DFT results

Cd2Hg2SeTe3 [R3m], Sb substituting for Hg (next to 4 Te), 1 in 8 by PW91 (remark: doubtful: it includes the strain energy of another functional's geometry) -> substitution energy E_sub 1.09 eV